CuAu-ordered copper indium sulfide (P-4m2), Sb atom occupying an In lattice site (SbIn), 1 in 8; DFT (PBEsol); calculated widest gap in the density of states around EF 0.504 eV; calculated occupied-unoccupied gap 0.504 eV; vs experiment: undoped CuInS2 (chalcopyrite, I-42d): band gap = 1.5 eV
SnGe2Si3N8 (R-3m), As substituting for N (next to 1 Ge and 3 Si), 1 in 16; HSE06 hybrid DFT; calculated widest gap in the density of states around EF 1.138 eV; calculated occupied-unoccupied gap 1.138 eV
y-yttrium disilicate, Sn atom occupying an Y lattice site (SnY), 1 in 8; DSH (remark: doubtful); calculated widest gap in the density of states around EF 3.048 eV
AcCsS₂ (R-3m), Cl atom occupying a S lattice site (ClS), 1 in 14; r2SCAN meta-GGA; calculated widest gap in the density of states around EF 3.041 eV; calculated occupied-unoccupied gap 0.000 eV